Computed values

According to hybrid DFT (HSE06), the (10-11) surface of YNi6Ge6 (space group P6/mmm) (11.5 Å film) has an electronic DOS in a window of about ±0.2 eV centered on the Fermi energy of 0.356 states/eV per atom.
According to DFT (LDA), the (100) facet of tetragonal Nb2Co2In (space group #127) (3.5 Å film) has an electronic DOS in a window of about ±0.2 eV centered on the Fermi energy of 2.016 states/eV per atom, a spin polarization near EF of 11.96 % and a maximum local spin moment of 0.246 μ_B.